Compound & Symmetry & Case & Functional & Remark & Result \\
\hline
SnGaYSi & P4/mmm, No. 123 & biaxially strained by +3% in the (110) plane & r²SCAN+D3(BJ)-ATM & - & average volume per atom 21.8 Å³ per atom \\
CoFe$_6$ & R$\bar{3}$m, No. 166 & - & rVV10 & without LO-TO splitting & highest phonon wavenumber at q = 0 (without LO–TO splitting) 295 cm^-1 \\
Cr$_2$ScGe$_2$ & I4/mmm, No. 139 & -1.5% biaxial strain parallel to (001), zero out-of-plane strain & HSE06 & - & calculated electronic band gap 0.00 eV \\
PbMgBa & P4/nmm, No. 129 & - & r2SCAN & - & formation energy -0.65 eV per atom \\
K2Li4SbAs & Pmm2 & +2.25% biaxial strain in the (001) plane, other dimensions held & HSE06 & - & calculated electronic band gap 1.27 eV \\
Cu$_3$K$_2$Br$_5$ & C2/m, No. 12 & - & PBEsol & doubtful & harmonic mean of the directional hole effective masses 1.632 m_e \\
GaMn$_4$V$_3$ & R$\bar{3}$m, No. 166 & at the lattice parameters of V$_3$Mn$_4$Si & r2SCAN & doubtful & net spin moment 0.31 μ_B/atom \\
ilmenite-type ZnSiO$_3$ & R$\bar{3}$, No. 148 & ε = +3.6% along [0001], all other strain components zero & HSE06 & - & mean NN distance 1.822 Å; shortest Si–X distance (X in the first shell) 1.781 Å; distance from Si to its farthest first-shell neighbor 1.807 Å \\
Al$_4$IrNiLu$_2$ & Amm2, No. 38 & biaxially strained by +1.5% in the (010) plane & MS-PBEl & - & density of states within about 0.2 eV of the Fermi energy 0.499 states/eV per atom \\
tetragonal lithium aluminum selenide & I$\bar{4}$2d, no. 122 & ε_[100] = -1.6%, uniaxial & PBEsol & - & harmonic mean of the directional hole effective masses 0.546 m_e; E$_{strained}$ − E$_{unstrained}$ 0.637 meV/atom; applied uniaxial stress (σ > 0 for tension) -0.490 GPa \\
Hg$_3$PbSTe$_3$ & Pmm2, No. 25 & - & r2SCAN & - & harmonic mean of the directional hole effective masses 1.435 m_e \\
Pt3Au3NiSn & Amm2 & on the lattice of Pd3Pt3NiSn & PBEsol & - & density of states within about 0.2 eV of the Fermi energy 0.556 states/eV per atom; near-E$_F$ spin polarization -17.95 %; maximum local spin moment 0.229 Bohr magnetons \\